{"compound": "C30H32N2O8", "space_group": "P-1", "method": "r2SCAN+rVV10", "C 2p orbital occupancy per atom": 2.7, "band center ε_2p − E_VBM of occupied C states [eV]": -5.62, "H 1s orbital occupancy per atom": 0.6, "band center ε_1s − E_VBM of occupied H states [eV]": -6.01, "O 2p orbital occupancy per atom": 4.3, "band center ε_2p − E_VBM of occupied O states [eV]": -4.93}
{"compound": "ZrTiGa6", "space_group": "P4/mmm", "method": "DFT-r2SCAN", "Zr 4d orbital occupancy per atom": 3.3, "normalized first moment of the occupied Zr 4d projected density of states about EF [eV]": -3.03, "Ti 3d orbital occupancy per atom": 3.0, "normalized first moment of the occupied Ti 3d projected density of states about EF [eV]": -2.25, "Ga 4s orbital occupancy per atom": 1.1, "normalized first moment of the occupied Ga 4s projected density of states about EF [eV]": -6.93}
{"compound": "IrInSe3", "space_group": "C2", "method": "r2SCAN+rVV10", "In 5s orbital occupancy per atom": 1.1, "band center ε_5s − E_VBM of occupied In states [eV]": -5.29, "In 5p orbital occupancy per atom": 1.5, "Ir 5d orbital occupancy per atom": 7.7, "band center ε_5d − E_VBM of occupied Ir states [eV]": -2.49, "Se 4p orbital occupancy per atom": 4.4}
{"compound": "RhMnAs2", "space_group": "P-3m1", "method": "DFT-r2SCAN", "As 4p orbital occupancy per atom": 3.7, "normalized first moment of the occupied As 4p projected density of states about EF [eV]": -3.86}
{"compound": "PuIn2FeO8", "space_group": "Cmmm", "method": "r2SCAN+U", "Fe 3d orbital occupancy per atom": 5.6, "band center ε_3d − E_VBM of occupied Fe states [eV]": -5.61, "In 5s orbital occupancy per atom": 0.5, "band center ε_5s − E_VBM of occupied In states [eV]": -4.98, "In 5p orbital occupancy per atom": 0.6, "band center ε_5p − E_VBM of occupied In states [eV]": -3.32}
{"compound": "ScGeSi", "space_group": "Cmcm", "method": "DFT-r2SCAN", "Sc 3d orbital occupancy per atom": 2.0, "normalized first moment of the occupied Sc 3d projected density of states about EF [eV]": -2.01, "Ge 4s orbital occupancy per atom": 1.4, "normalized first moment of the occupied Ge 4s projected density of states about EF [eV]": -8.23, "Ge 4p orbital occupancy per atom": 2.7, "normalized first moment of the occupied Ge 4p projected density of states about EF [eV]": -3.13}
{"compound": "In3Pd12Co", "space_group": "P4/mmm", "method": "DFT-r2SCAN", "Co 3d orbital occupancy per atom": 7.5, "normalized first moment of the occupied Co 3d projected density of states about EF [eV]": -2.62, "Pd 4d orbital occupancy per atom": 9.3, "normalized first moment of the occupied Pd 4d projected density of states about EF [eV]": -2.56, "In 5s orbital occupancy per atom": 1.1, "normalized first moment of the occupied In 5s projected density of states about EF [eV]": -6.00}
{"compound": "LuRb3Sb2O6", "space_group": "P-3m1", "method": "DFT-r2SCAN", "Rb 4p orbital occupancy per atom": 5.9, "band center ε_4p − E_VBM of occupied Rb states [eV]": -9.80, "Lu 5d orbital occupancy per atom": 1.3, "band center ε_5d − E_VBM of occupied Lu states [eV]": -2.85, "Lu 4f orbital occupancy per atom": 14, "band center ε_4f − E_VBM of occupied Lu states [eV]": -2.28}
{"compound": "Ga4La3Cl", "space_group": "I4/mcm", "method": "DFT-r2SCAN", "Ga 4p orbital occupancy per atom": 2.1, "normalized first moment of the occupied Ga 4p projected density of states about EF [eV]": -2.29, "Cl 3p orbital occupancy per atom": 5.1, "normalized first moment of the occupied Cl 3p projected density of states about EF [eV]": -6.89}
{"compound": "ZnTiSc2C", "space_group": "P4/mmm", "method": "DFT-r2SCAN", "C 2p orbital occupancy per atom": 3.5, "normalized first moment of the occupied C 2p projected density of states about EF [eV]": -2.78}
{"compound": "rock-salt CaSe", "space_group": "Fm-3m", "method": "r2SCAN+rVV10", "Se 4p orbital occupancy per atom": 5.4, "band center ε_4p − E_VBM of occupied Se states [eV]": -1.55}
{"compound": "CuAg2ZnGa", "space_group": "Imm2", "method": "DFT-r2SCAN", "Ga 4s orbital occupancy per atom": 1.4, "normalized first moment of the occupied Ga 4s projected density of states about EF [eV]": -6.51, "Ga 4p orbital occupancy per atom": 2.7, "normalized first moment of the occupied Ga 4p projected density of states about EF [eV]": -3.61}